Simulation summary

compound & space group & case & functional & remark & result \\
\hline
triclinic Sn$_4$Ge$_3$ & P1 & neutral germanium vacancy (site 6 of 6), 28-site supercell, μ_Sn at the Sn-rich limit & HSE06 & doubtful: it includes the strain energy of another functional's geometry & defect formation enthalpy ΔH$_f$ 2.35 eV \\
rhombohedral TbTlSe$_2$ & R$\bar{3}$m & (11$\bar{2}$0) surface, film thickness 6.2 Å & HSE06 & doubtful: this k-mesh is coarse for a metal & conduction band minimum below the vacuum level 3.06 eV \\
Fe11Si & Cmmm & (010) surface, 11.8 Å film & PBEsol & - & surface energy per unit area 3.06 J m⁻² \\
rhombohedral NaNdSe$_2$ & R$\bar{3}$m & - & r2SCAN & doubtful: the cell isn't fully relaxed & largest atomic spin magnetic moment 2.714 Bohr magnetons \\